First-principles data

Compound & Theory & Remark & Result \\
\hline
Se site substituted by O2 in free-standing 2D 1T-PtSe2 & rev-vdW-DF2 & depends on the cell's size; not checked against measurements & ΔH_f(q = 0) vs O2 gas and solid Se -0.57 eV \\
Se site substituted by OH in free-standing 2D 1T-SnSe2 & rev-vdW-DF2 & depends on the cell's size; not checked against measurements & formation energy when neutral (from O2 gas, H2 gas and solid Se) -2.18 eV \\